transition-state theory on HSE06-D3(BJ)//r2SCAN+rVV10 gives the etch step Cl2(g) → Cl (held as an anion, near the surface but with no covalent bond to it) + Cl (on 1 S) (Cl2 breaking its Cl-Cl bond) on monolayer WS2 (1.39 nm² cell) (remark: not checked against measurements) a log10 of the rate of crossing the barrier in s⁻¹ (from the gas at 1 Torr, per free site, 25 °C) of -20.7, a log10 of the rate of crossing the barrier in s⁻¹ (from the gas at 1 Torr, per free site, 250 °C) of -10.6, a log10 of the rate of crossing the barrier in s⁻¹ (from the gas at 1 Torr, per free site, 600 °C) of -5.2, a log10 of the rate constant of crossing the barrier in s⁻¹ (from the adsorbed state, 25 °C) of -15.6, a log10 of the rate constant of crossing the barrier in s⁻¹ (from the adsorbed state, 250 °C) of -3.6 and a log10 of the rate constant of crossing the barrier in s⁻¹ (from the adsorbed state, 600 °C) of 2.7.

transition-state theory on HSE06-D3(BJ)//r2SCAN+rVV10 predicts that the etch step (*O)2SiF2 + HF(g) → (*O)SiF3 + *OH (HF breaking the Si-O back bond; once the site has reacted with 1 HF) on hydroxylated low-cristobalite SiO2(101) with 4.9 non-geminal silanols per nm² (A = 1.63 nm² per surface cell) (remark: r2SCAN+rVV10 missed its lab check on barriers; a higher saddle may lie on the way) has a log10 of the rate of crossing the barrier in s⁻¹ (from the gas at 1 Torr, per free site, 25 °C) of -12.3, a log10 of the rate of crossing the barrier in s⁻¹ (from the gas at 1 Torr, per free site, 250 °C) of -6.3, a log10 of the rate of crossing the barrier in s⁻¹ (from the gas at 1 Torr, per free site, 600 °C) of -3.1, a log10 of the rate constant of crossing the barrier in s⁻¹ (from the adsorbed state, 25 °C) of -11.8, a log10 of the rate constant of crossing the barrier in s⁻¹ (from the adsorbed state, 250 °C) of -1.7 and a log10 of the rate constant of crossing the barrier in s⁻¹ (from the adsorbed state, 600 °C) of 3.8.

transition-state theory on HSE06-D3(BJ)//r2SCAN+rVV10 gives the reaction O-Hf(NEtMe)3* + H2O → O-Hf(NEtMe)2(OH)* + HNEtMe (co-reactant's ligand exchange; following O-H* + Hf(NEtMe)4 → O-Hf(NEtMe)3* + HNEtMe; the grafted Hf is bonded to one O and one OH of the surface) on hydroxylated hexagonal La2O3(0001), with 10.0 OH per nm² (1.20 nm² cell) (remark: r2SCAN+rVV10 missed its lab check on barriers; the barrier may be largely the molecule's release from another site) a log10 of the rate of crossing the barrier in s⁻¹ (from the gas at 1 Torr, per free site, 400 °C) of 4.9, a log10 of the rate constant of crossing the barrier in s⁻¹ (from the adsorbed state, 100 °C) of 7.9, a log10 of the rate constant of crossing the barrier in s⁻¹ (from the adsorbed state, 200 °C) of 9.0, a log10 of the rate constant of crossing the barrier in s⁻¹ (from the adsorbed state, 300 °C) of 9.6 and a log10 of the rate constant of crossing the barrier in s⁻¹ (from the adsorbed state, 400 °C) of 10.1.

transition-state theory on rev-vdW-DF2//r2SCAN+rVV10 predicts that the reaction N-Si(SiCl3)Cl2* + H → N-Si(SiCl3)Cl* + HCl (ligand's removal by a hydrogen atom; following N-H* + Si2Cl6 → N-Si(SiCl3)Cl2* + HCl; the grafted Si is bonded to one NH of the surface; SiCl3 = trichlorosilyl) on β-Si3N4(0001) surface with 6.0 NH2/nm² and 6.0 NH/nm² (lateral cell area of 1.50 nm²) (remark: not checked against measurements) has a log10 of the rate of crossing the barrier in s⁻¹ (from the gas at 1 Torr, per free site, 100 °C) of 1.9, a log10 of the rate of crossing the barrier in s⁻¹ (from the gas at 1 Torr, per free site, 200 °C) of 2.6, a log10 of the rate of crossing the barrier in s⁻¹ (from the gas at 1 Torr, per free site, 300 °C) of 3.1 and a log10 of the rate of crossing the barrier in s⁻¹ (from the gas at 1 Torr, per free site, 400 °C) of 3.4.

transition-state theory on r2SCAN+rVV10 gives the etch step CF4(g) → CF3 (on 1 O) + F (on 2 In) (CF4 breaking its C-F bond) on clean bixbyite In2O3(111) surface (1.78 nm² slab model) (remark: not checked against measurements) a log10 of the rate of crossing the barrier in s⁻¹ (from the gas at 1 Torr, per free site, 25 °C) of -26.5, a log10 of the rate of crossing the barrier in s⁻¹ (from the gas at 1 Torr, per free site, 250 °C) of -14.1, a log10 of the rate of crossing the barrier in s⁻¹ (from the gas at 1 Torr, per free site, 600 °C) of -7.3, a log10 of the rate constant of crossing the barrier in s⁻¹ (from the adsorbed state, 25 °C) of -21.6, a log10 of the rate constant of crossing the barrier in s⁻¹ (from the adsorbed state, 250 °C) of -7.2 and a log10 of the rate constant of crossing the barrier in s⁻¹ (from the adsorbed state, 600 °C) of 0.5.

transition-state theory on HSE06-D3(BJ)//r2SCAN+rVV10 gives the reaction H2(g) + Cl* → H* + HCl(g) (exchange with a surface group; the two bonds swap partners) at a surface Si atom on otherwise H-terminated 4H-SiC(11-20) (with an H-terminated C neighbour, 1.07 nm² supercell) (remark: not checked against measurements) a log10 of the rate of crossing the barrier in s⁻¹ (from the gas at 1 Torr, per free site, 1100 °C) of -4.1, a log10 of the rate of crossing the barrier in s⁻¹ (from the gas at 1 Torr, per free site, 1350 °C) of -2.8 and a log10 of the rate of crossing the barrier in s⁻¹ (from the gas at 1 Torr, per free site, 1600 °C) of -1.8.

transition-state theory on rev-vdW-DF2//r2SCAN+rVV10 predicts that the reaction GeH4(g) + Cl* → GeH3* + HCl(g) (exchange with a surface group; the two bonds swap partners) at a surface Ge atom on Ge(110)-Cl surface (lateral cell area of 1.36 nm²) (remark: not checked against measurements; includes the strain of a crowded layer) has a log10 of the rate of crossing the barrier in s⁻¹ (from the gas at 1 Torr, per free site, 300 °C) of -14.9, a log10 of the rate of crossing the barrier in s⁻¹ (from the gas at 1 Torr, per free site, 400 °C) of -12.2, a log10 of the rate of crossing the barrier in s⁻¹ (from the gas at 1 Torr, per free site, 500 °C) of -10.3, a log10 of the rate constant of crossing the barrier in s⁻¹ (from the adsorbed state, 300 °C) of -8.5, a log10 of the rate constant of crossing the barrier in s⁻¹ (from the adsorbed state, 400 °C) of -5.7 and a log10 of the rate constant of crossing the barrier in s⁻¹ (from the adsorbed state, 500 °C) of -3.6.

transition-state theory on ωB97M-V//r2SCAN+rVV10 with a CCSD(T) cluster correction predicts that the reaction GeH4(g) + H* → GeH3* + H2(g) (exchange with a surface group; the molecule's Ge atom gives one of its own H atoms to the leaving group, and takes the surface's) at a surface Ge atom next to Si on (2×1) phase of H-covered Si(001) (lateral cell area of 2.36 nm²) (remark: not checked against measurements) has a log10 of the rate of crossing the barrier in s⁻¹ (from the gas at 1 Torr, per free site, 400 °C) of -10.0, a log10 of the rate of crossing the barrier in s⁻¹ (from the gas at 1 Torr, per free site, 600 °C) of -6.5, a log10 of the rate of crossing the barrier in s⁻¹ (from the gas at 1 Torr, per free site, 800 °C) of -4.2, a log10 of the rate of crossing the barrier in s⁻¹ (from the gas at 1 Torr, per free site, 1000 °C) of -2.7, a log10 of the rate constant of crossing the barrier in s⁻¹ (from the adsorbed state, 400 °C) of -2.6 and a log10 of the rate constant of crossing the barrier in s⁻¹ (from the adsorbed state, 600 °C) of 1.1.